the second intermediate in the aqueous cleavage of the Ge-O bond of GeCl(OH)2-OGeH3 (a cluster model of GeO2) by HCl, 3 further explicit waters, etchant at 1 mol/L, its parts already together, associative path; at this point: adduct by B3LYP-D4/C-PCM → Ge-O bond distance (bond to the leaving group) 1.946 Å
reaction intermediate for Ge–O bond cleavage by OH⁻ in the GeO2 cluster model Ge(OH)3-OGeH3 in aqueous solution, 3 further explicit waters, etchant at 1 mol/L, associative path; at this point: adduct by B3LYP-D4/C-PCM → Ge-O bond distance (bond to the leaving group) 1.881 Å
first intermediate in the aqueous cleavage of the Ge-O bond of Ge(OH)3-OGe(OH)3 (a cluster model of GeO2) by H2O2 (keeping its O-O bond), 3 further explicit waters, etchant at 1 mol/L, associative path; at this point: adduct by B3LYP-D4/C-PCM → Ge-O bond distance (bond to the leaving group) 1.825 Å
the fourth transition state in the aqueous cleavage of the Ge-O bond of GeF3-OGe(OH)3 (a cluster model of GeO2) by F⁻, 3 further explicit waters, etchant at 1 mol/L, associative path; at this point: Ge-O breaks by B3LYP-D4/C-PCM → Ge-O bond distance (bond to the leaving group) 3.149 Å, abs(ν_imag) 66 cm⁻¹
gaseous Ge(dmamp)⁻, triplet, rearranged, anion of: (1-dimethylamino-2-methyl-2-propoxo)germanium by ωB97X-D3(BJ) → d(Ge–O) 1.903 Å, d(Ge–N) 4.865 Å
third intermediate in the aqueous cleavage of the Ge-O bond of Ge(OH)3-OGe(OH)3 (a cluster model of GeO2) by NH3, 3 further explicit waters, etchant at 1 mol/L, associative path; at this point: adduct by B3LYP-D4/C-PCM → Ge-O bond distance (bond to the leaving group) 2.254 Å, Ge-N bond length (entering group) 2.053 Å, bond angle between the newly attached and departing groups 80 °
second intermediate in the aqueous cleavage of the Ge-O bond of GeCl(OH)2-OGeH3 (a cluster model of GeO2) by H2O2 (keeping its O-O bond), 3 further explicit waters, etchant at 1 mol/L, associative path; at this point: adduct by B3LYP-D4/C-PCM → Ge-O bond distance (bond to the leaving group) 1.929 Å
the second intermediate in the aqueous cleavage of the Ge-O bond of Ge(OH)2F-OSiH3 (a cluster model of SiGe's oxide) by H3PO4, 3 further explicit waters, etchant at 1 mol/L, associative path; at this point: adduct by B3LYP-D4/C-PCM → Ge-O bond distance (bond to the leaving group) 1.981 Å
fifth transition state in the aqueous cleavage of the Ge-O bond of GeF3-OGe(OH)3 (a cluster model of GeO2) by H2O2 (keeping its O-O bond), 3 further explicit waters, etchant at 1 mol/L, associative path; at this point: H transfer by B3LYP-D4/C-PCM → Ge-O bond distance (bond to the leaving group) 2.004 Å, abs(ν_imag) 480 cm⁻¹
the second transition state in the aqueous cleavage of the Ge-O bond of Ge(OH)2F-OGe(OH)3 (a cluster model of GeO2) by H2O2 (keeping its O-O bond), 3 further explicit waters, etchant at 1 mol/L, associative path; at this point: H transfer by B3LYP-D4/C-PCM → Ge-O bond distance (bond to the leaving group) 1.913 Å, abs(ν_imag) 496 cm⁻¹
third intermediate in the aqueous cleavage of the Ge-O bond of GeCl2(OH)-OGeH3 (a cluster model of GeO2) by water, 3 further explicit waters, in pure water, associative path; at this point: adduct by B3LYP-D4/C-PCM → Ge-O bond distance (bond to the leaving group) 1.947 Å
the gas-phase protolysis GeCl4 + CH3OH → GeCl3OCH3 + HCl by ωB97X-D3(BJ) → Ge-O distance (new bond, first product) 1.74 Å, Mayer bond index for the Ge-O bond formed in the first product 1.12, first product's Hirshfeld charge on germanium 0.48 e, distance between the newly bonded H and Cl atoms in the second product 1.28 Å, Mayer's bond order for the new hydrogen-chlorine bond in the second-listed product 0.99
fourth transition state in the aqueous cleavage of the Ge-O bond of Ge(OH)2F-OSiH3 (a cluster model of SiGe's oxide) by HF, 3 further explicit waters, etchant at 1 mol/L, associative path; at this point: H transfer by B3LYP-D4/C-PCM → Ge-O bond distance (bond to the leaving group) 1.937 Å, abs(ν_imag) 517 cm⁻¹
3rd TS of Ge-O scission in GeO2 wet etching (etchant H3PO4, water solvent, cluster model Ge(OH)2F-OGe(OH)3), 3 further explicit waters, etchant at 1 mol/L, associative path; at this point: Ge-O breaks by B3LYP-D4/C-PCM → Ge-O bond distance (bond to the leaving group) 2.774 Å, abs(ν_imag) 34 cm⁻¹
second intermediate in the aqueous cleavage of the Ge-O bond of GeF3-OSiH3 (a cluster model of SiGe's oxide) by HF, 3 further explicit waters, etchant at 1 mol/L, associative path; at this point: adduct by B3LYP-D4/C-PCM → Ge-O bond distance (bond to the leaving group) 1.879 Å
the third intermediate in the aqueous cleavage of the Ge-O bond of Ge(OH)3-OH by HF, 3 further explicit waters, etchant at 1 mol/L, associative path; at this point: adduct by B3LYP-D4/C-PCM → Ge-O bond distance (bond to the leaving group) 1.973 Å, Ge-F bond length (entering group) 1.854 Å, bond angle between the newly attached and departing groups 178 °
third intermediate in the aqueous cleavage of the Ge-O bond of GeCl3-OGeH3 (a cluster model of GeO2) by F⁻, 3 further explicit waters, etchant at 1 mol/L, associative path; at this point: adduct by B3LYP-D4/C-PCM → Ge-O bond distance (bond to the leaving group) 1.997 Å, Ge-F bond length (entering group) 1.840 Å, bond angle between the newly attached and departing groups 84 °
first transition state in the aqueous cleavage of the Ge-O bond of Ge(OH)3-OSi(OH)3 (a cluster model of SiGe's oxide) by HF2⁻, 3 further explicit waters, etchant at 1 mol/L, associative path; at this point: Ge-F forms by B3LYP-D4/C-PCM → Ge-O bond distance (bond to the leaving group) 1.761 Å, abs(ν_imag) 116 cm⁻¹, interatomic distance r(Ge-F) for the developing bond 2.409 Å, ∠(incoming group···central atom–leaving group) 84 °
GeCl(OH)2-OGeH3 (solvent: water), before any attack on the bond shown by the dash by B3LYP-D4/C-PCM → Ge-O bond distance (bond to the leaving group) 1.748 Å
second transition state in the aqueous cleavage of the Ge-O bond of Ge(OH)3-OGe(OH)3 (a cluster model of GeO2) by H2O2 (keeping its O-O bond), 3 further explicit waters, etchant at 1 mol/L, associative path; at this point: H transfer by B3LYP-D4/C-PCM → Ge-O bond distance (bond to the leaving group) 1.963 Å, abs(ν_imag) 571 cm⁻¹
first intermediate in the aqueous cleavage of the Ge-O bond of GeH(GeH3)2-OH (a cluster model of germanium) by F⁻, 3 further explicit waters, etchant at 1 mol/L, associative path; at this point: adduct by B3LYP-D4/C-PCM → Ge-O bond distance (bond to the leaving group) 1.943 Å, Ge-F bond length (entering group) 2.270 Å, bond angle between the newly attached and departing groups 173 °
the second transition state in the aqueous cleavage of the Ge-O bond of GeCl3-OGeH3 (a cluster model of GeO2) by H3PO4, 3 further explicit waters, etchant at 1 mol/L, associative path; at this point: 2 H transfers by B3LYP-D4/C-PCM → Ge-O bond distance (bond to the leaving group) 1.829 Å, abs(ν_imag) 554 cm⁻¹
first TS of the aqueous Ge(OH)2F-OGe(OH)3 + H3PO4 reaction (Ge-O bond breaking, cluster model of GeO2), 3 further explicit waters, etchant at 1 mol/L, associative path; at this point: Ge-O forms by B3LYP-D4/C-PCM → Ge-O bond distance (bond to the leaving group) 1.752 Å, abs(ν_imag) 51 cm⁻¹, interatomic distance r(Ge-O) for the developing bond 2.779 Å, ∠(incoming group···central atom–leaving group) 82 °
second intermediate in the aqueous cleavage of the Ge-O bond of Ge(OH)2F-OSiH3 (a cluster model of SiGe's oxide) by HF, 3 further explicit waters, etchant at 1 mol/L, associative path; at this point: adduct by B3LYP-D4/C-PCM → Ge-O bond distance (bond to the leaving group) 1.819 Å
second transition state in the aqueous cleavage of the Ge-O bond of Ge(OH)2F-OSiH3 (a cluster model of SiGe's oxide) by HF, 3 further explicit waters, etchant at 1 mol/L, associative path; at this point: Ge-O forms and H transfer by B3LYP-D4/C-PCM → Ge-O bond distance (bond to the leaving group) 1.780 Å, abs(ν_imag) 85 cm⁻¹, interatomic distance r(Ge-O) for the developing bond 3.001 Å, ∠(incoming group···central atom–leaving group) 176 °
first transition state in the aqueous cleavage of the Ge-O bond of Ge(GeH3)3-OH (a cluster model of germanium) by HF with H3O⁺, 3 further explicit waters, etchant at 1 mol/L, its parts already together, associative path; at this point: Ge-F forms and H transfer by B3LYP-D4/C-PCM → Ge-O bond distance (bond to the leaving group) 2.087 Å, abs(ν_imag) 104 cm⁻¹, interatomic distance r(Ge-F) for the developing bond 2.378 Å, ∠(incoming group···central atom–leaving group) 176 °
Ge(OH)3-OH (solvent: water), before any attack on the bond shown by the dash by B3LYP-D4/C-PCM → Ge-O bond distance (bond to the leaving group) 1.774 Å
the first transition state in the aqueous cleavage of the Ge-O bond of Ge(OH)F2-OGe(OH)3 (a cluster model of GeO2) by OH⁻, 3 further explicit waters, etchant at 1 mol/L, associative path; at this point: Ge-O forms by B3LYP-D4/C-PCM → Ge-O bond distance (bond to the leaving group) 1.780 Å, abs(ν_imag) 78 cm⁻¹, interatomic distance r(Ge-O) for the developing bond 2.298 Å, ∠(incoming group···central atom–leaving group) 85 °
gaseous Ge(O)Me⁻, singlet, anion of: methyloxogermanium by ωB97X-D3(BJ) → d(Ge–O) 1.688 Å, d(Ge–C) 2.069 Å, θ_C-Ge-O 104 °
second transition state in the aqueous cleavage of the Ge-O bond of Ge(OH)3-OH by HF, 3 further explicit waters, etchant at 1 mol/L, associative path; at this point: H transfer by B3LYP-D4/C-PCM → Ge-O bond distance (bond to the leaving group) 1.810 Å, abs(ν_imag) 501 cm⁻¹
the fourth transition state in the aqueous cleavage of the Ge-O bond of Ge(OH)3-OSiH3 (a cluster model of SiGe's oxide) by water, 3 further explicit waters, in pure water, associative path; at this point: Ge-O breaks by B3LYP-D4/C-PCM → Ge-O bond distance (bond to the leaving group) 2.470 Å, abs(ν_imag) 69 cm⁻¹
fourth transition state in the aqueous cleavage of the Ge-O bond of GeF3-OSiH3 (a cluster model of SiGe's oxide) by H3PO4, 3 further explicit waters, etchant at 1 mol/L, associative path; at this point: H transfer by B3LYP-D4/C-PCM → Ge-O bond distance (bond to the leaving group) 1.995 Å, abs(ν_imag) 423 cm⁻¹